Compound; Symmetry; Case; Functional; Result; lab value
YRu2Ge2; #139; -; r2SCAN+rVV10; "theoretical density 8.29 g cm⁻³; formation energy ΔEcp relative to the most competing phases -81 meV atom⁻¹; cohesive energy 5.88 eV/atom; density of states at the Fermi level 0.45 per eV per atom"; -
SrGaO(BO3); #56; -; r2SCAN; "theoretical density 3.88 g cm⁻³; formation energy ΔEcp relative to the most competing phases -4 meV atom⁻¹; cohesive energy 5.87 eV/atom"; -
Ba5Ge3H; I4/mcm; -; r2SCAN+rVV10; "theoretical density 5.10 g cm⁻³; formation energy ΔEcp relative to the most competing phases 12 meV atom⁻¹; cohesive energy 3.53 eV/atom; density of states at the Fermi level 0.64 per eV per atom"; -
CdI2-type anhydrous magnesium chloride; -; -; r2SCAN+rVV10; "theoretical density 2.39 g cm⁻³; formation energy ΔEcp relative to the most competing phases -1445 meV atom⁻¹; cohesive energy 3.71 eV/atom"; "MgCl2 (R-3m): cohesive energy = 247.4 kcal/mol, or 3.576 eV per atom (298 K); MgCl2 (hexagonal, R-3m): density = 2.325 g/cm³ (observed)"
LuZrSb; #139; -; r2SCAN+rVV10; "theoretical density 8.93 g cm⁻³; formation energy ΔEcp relative to the most competing phases 11 meV atom⁻¹; cohesive energy 5.32 eV/atom; density of states at the Fermi level 0.89 per eV per atom"; -
Ac2O2Te; #139; -; r2SCAN; "theoretical density 8.24 g cm⁻³; formation energy ΔEcp relative to the most competing phases -241 meV atom⁻¹; cohesive energy 6.28 eV/atom"; -
Bi2ThO4S; #166; -; r2SCAN+rVV10; "theoretical density 9.17 g cm⁻³; formation energy ΔEcp relative to the most competing phases 40 meV atom⁻¹; cohesive energy 5.49 eV/atom"; -
HfPtPb; #63; -; r2SCAN+rVV10; "theoretical density 14.41 g cm⁻³; cohesive energy 5.84 eV/atom; density of states at the Fermi level 0.489 per eV per atom"; -
Tb5Al4C6H2; #160; -; r2SCAN; "theoretical density 6.98 g cm⁻³; formation energy ΔEcp relative to the most competing phases 10 meV atom⁻¹; density of states at the Fermi level 0.19 per eV per atom"; -
LaRuGaGe2; #44; -; r2SCAN; "theoretical density 7.51 g cm⁻³; formation energy ΔEcp relative to the most competing phases 53 meV atom⁻¹; cohesive energy 4.80 eV/atom; density of states at the Fermi level 0.46 per eV per atom"; -
CsBa3Pb2F11; #8; -; r2SCAN; "theoretical density 5.43 g cm⁻³; formation energy ΔEcp relative to the most competing phases 38 meV atom⁻¹; cohesive energy 4.72 eV/atom"; -
TlBaOBr; P21/m; -; r2SCAN+rVV10; "theoretical density 6.64 g cm⁻³; formation energy ΔEcp relative to the most competing phases 24 meV atom⁻¹; cohesive energy 4.16 eV/atom"; -
RbCaF3; Pm-3m; -; r2SCAN; "theoretical density 3.44 g cm⁻³; formation energy ΔEcp relative to the most competing phases -8 meV atom⁻¹; cohesive energy 4.81 eV/atom"; density = 3.429 g/cm³ (cubic perovskite, 298 K, X-ray density)
BaMg2Pt2; #139; -; r2SCAN; "theoretical density 8.43 g cm⁻³; cohesive energy 4.19 eV/atom; density of states at the Fermi level 0.334 per eV per atom"; -
CsPt; #123; no spin; PBE; "theoretical density 6.99 g cm⁻³; cohesive energy 2.63 eV/atom; density of states at the Fermi level 2.28 per eV per atom"; -
BiBr3 (bismuth(III) bromide); #12; -; r2SCAN+rVV10; "theoretical density 5.28 g cm⁻³; formation energy ΔEcp relative to the most competing phases -320 meV atom⁻¹; cohesive energy 2.56 eV/atom"; BiBr3 (P21/c): density = 5720 kg/m³ (298 K), cohesive energy = 1.96 eV per atom (heats of formation)
RuAsSe; P21/c; -; r2SCAN; "theoretical density 7.92 g cm⁻³; formation energy ΔEcp relative to the most competing phases -57 meV atom⁻¹; cohesive energy 4.44 eV/atom"; density = 8.11 g/cm³ (arsenopyrite type, 298 K, X-ray density)
Co2TaSn; #225; -; PBEsol; "theoretical density 12.34 g cm⁻³; density of states at the Fermi level 0.47 per eV per atom"; -
BaSnI; #166; -; r2SCAN; "theoretical density 4.82 g cm⁻³; formation energy ΔEcp relative to the most competing phases 61 meV atom⁻¹; cohesive energy 3.52 eV/atom; density of states at the Fermi level 0.05 per eV per atom"; -
Ti3In2N2; #164; -; r2SCAN; "theoretical density 6.70 g cm⁻³; formation energy ΔEcp relative to the most competing phases 140 meV atom⁻¹; cohesive energy 5.18 eV/atom; density of states at the Fermi level 0.67 per eV per atom"; -
LaYNi4; #216; -; r2SCAN+rVV10; "theoretical density 8.28 g cm⁻³; formation energy ΔEcp relative to the most competing phases 21 meV atom⁻¹; cohesive energy 5.00 eV/atom; density of states at the Fermi level 0.42 per eV per atom"; -
BaZnTiSe4; #125; -; r2SCAN+rVV10; "theoretical density 4.62 g cm⁻³; formation energy ΔEcp relative to the most competing phases 47 meV atom⁻¹; cohesive energy 4.26 eV/atom"; -
cristobalite-type boron arsenate; #82; -; r2SCAN; "theoretical density 3.63 g cm⁻³; formation energy ΔEcp relative to the most competing phases -50 meV atom⁻¹; cohesive energy 5.18 eV/atom"; density = 3.642 g/cm³ (tetragonal, calculated from X-ray cell)
Na3AgO2; #72; -; r2SCAN; "theoretical density 4.00 g cm⁻³; formation energy ΔEcp relative to the most competing phases -32 meV atom⁻¹; cohesive energy 3.13 eV/atom"; -